Computed values

TPSS run on La4B2O3N2 (space group Cm) (remark: doubtful: it includes the strain energy of another functional's geometry) finished: formation energy referenced to the C2/m phases of La4B2N5 and La4B2O5 = -78.86 meV per atom